Computed values

* hydroxylated α-cristobalite SiO2(101) (single silanols, 4.9 OH/nm²), band of the symmetric C-H stretch of CH2 bonded to C and Mo (one mode per cell) at the reacting site after the step O-MoCl4* + AlEt3 → O-MoEtCl3* + AlEt2Cl (earlier: MoCl5 binds at O-H and loses Cl as HCl), cell area 1.6 nm²: rev-vdW-DF2 (remark: the product may have lower forms) average bond length for the stretching mode 1.100 Å